First-principles data

- Ti5WRu4 in P4/mmm: PBEsol V/N 14.4 A^3/atom
- Ca5ZnIn4 in P4/mmm: BEEF-vdW calculated energy gap 0.00 eV
- Y6RuI10 in P-1, I_i^0 defect, 34-atom supercell: GW (G0W0@r2SCAN) calculated widest gap in the density of states around EF 0.952 eV
- ordered Ba0.5Ca0.5Mn2Bi2 in Pm: optB88-vdW (remark: not the ground state) net magnetic moment μ 1.54 Bohr magnetons per atom
- EuCrO4 in I4_1/amd: SOGGA maximum spin magnetic moment on a single atom 6.300 μ_B
- BaPbAlBiO6 in F-43m: r²SCAN average electron effective mass 0.18 m_e
- MgLaNi2Si2 in P-3m1: SevenNet-l3i5 (machine-learned potential) E_f -0.65 eV/atom
- orthorhombic bismuth manganite(100) surface, 5.6 Å thick film: PBEsol E_vac − E_CBM 4.60 eV